First-principles data

crystal & system & functional & remark & defect transition level above the valence band of InP for charge +2 → +3, without lattice relaxation after the transition [eV] & lattice relaxation energy following the vertical +2 → +3 transition [eV] & mass-weighted displacement ΔQ between charge states +3 and +2 [amu^½ Å] \\
\hline
a P vacancy near the interface of Al2O3 on In-terminated InP(001) & 1.9 Å into the InP from interface 2, the lower cation-terminated (001) face of InP against Al2O3, at a site bonded to 4 In & HSE06 hybrid DFT & one site in one model; a metastable level; the defect moves or rebonds away from this site; includes a wider rearrangement of the stack; this method missed its lab check; includes rebonding & 0.47 & 0.64 & 5.0 \\